* Bi2Te2O (C2/m, #12): HSE06+D3(BJ) average volume per atom 25.6 Å³ per atom
* NbMo (Pm-3m, #221): r2SCAN unit-cell edge length a 3.219 Å, calculated density 9.398 g/cc, average nearest-neighbour interatomic distance 2.788 Å, minimum atomic pair distance r_min 2.788 Å
* Ga4NAs2Sb (I-42m, #121): r2SCAN calculated maximum gap around the Fermi energy 0.591 eV, calculated highest occupied to lowest unoccupied eigenvalue gap 0.591 eV
* InGa4Sb5 (Imm2): GW (G0W0 from r2SCAN) (remark: doubtful) RI at 589 nm 4.647, optical extinction coefficient at a wavelength of 589 nm 0.744
* Y3ScC2Se2 (P3m1, #156), (11-20) surface, 7.3 Å film: HSE06 calculated VBM–CBM gap 1.74 eV
* BiTeCl (P6_3mc, #186), 2D sheet, 1 layer: r2SCAN+D3(BJ) (remark: doubtful) IP 6.13 eV
* Zr3Co2PdAl3 (P-62m, #189), (10-10) surface, 12.0 Å film: r2SCAN surface energy σ 2.29 J/m^2
* Rb3K2CuSb2 (R-3m): PBEsol calculated maximum gap around the Fermi energy 0.848 eV, calculated highest occupied to lowest unoccupied eigenvalue gap 0.848 eV
* NaSr3Sb2H (Immm, #71), (1 0 0) surface, 4.7 Å film: HISS IP 2.83 eV
* Sn2PtS4Se2 (Cm), sheet, 2 layers: HISS (remark: doubtful) E_vac − E_CBM 4.81 eV
* Cd3SSeTe (P6_3mc, #186), (10-10) surface, 11.3 Å film: mBEEF IP 5.59 eV
* Pd3Ag5 (Cmmm, #65), neutral Pd vacancy (next to 10 Ag and 2 Pd), 32-atom cell: EV93 average DOS within approximately ±0.4 eV of the Fermi level 0.365 states/eV per atom